compound, space group, functional, site moments (Bi) [μB], site moments (Cr) [μB]
Tl3Bi2CrTe6, C2/m, r²SCAN+rVV10, 0.03, 3.23